## MoSi2 in I4/mmm, P migration by the interstitial mechanism, on the way P takes a site of Si and pushes that atom out, at the highest saddle for diffusion along [001], P next to 2 Si and 4 Mo, host Si displaced off the lattice sites
r2SCAN meta-GGA results
shortest P-Si distance: 2.10 Å
shortest P-Mo distance: 2.27 Å
distance of P from the nearest ideal Si site (a vacated one): 1.32 Å
length of P's hop: 2.91 Å